Simulation summary

AgCuCdSiSe4 (I-4), temperature: 300; Boltzmann equation in PBEsol; PBEsol-BTE ⟨κ_lat⟩ at 300 K: 1.31 W/m-K; PBEsol Boltzmann-transport lattice thermal conductivity κ_l along the lowest-κ direction at 300 K: 1.16 W/m-K; ratio of κ_ph in the most conductive direction to that in the least conductive (300 K, Boltzmann equation, PBEsol): 1.19; mean relative phonon linewidth at 300 K (BTE, PBEsol): 3.86 %; relative contribution of phonon coherences to the lattice thermal conductivity at 300 K (BTE, PBEsol): 7.79 %
Ni2MnSi (Fm-3m); DFT-r2SCAN; ρ: 7.33 g/cm3; energy relative to the most stable decomposition products: 74 meV per atom; energy of cohesion: 4.74 eV atom⁻¹; density of states at the Fermi level: 0.50 per eV per atom
Fe2TiAl (Fm-3m); DFT-r2SCAN; maximum local magnetic moment: 0.79 Bohr magnetons; J_s: 0.24 T; magnitude of the spin polarization at the Fermi level: 94 %; min(E_non-FM) − E_FM: 27 meV per magnetic atom [experiment: Fe2TiAl (phase not stated): saturation moment per atom 0.0275 μB (4.2 K)]
Hf2Ge (I4/mcm); r2SCAN+rVV10; ρ: 12.51 g/cm3; energy relative to the most stable decomposition products: -57 meV per atom; energy of cohesion: 6.56 eV atom⁻¹; density of states at the Fermi level: 0.36 per eV per atom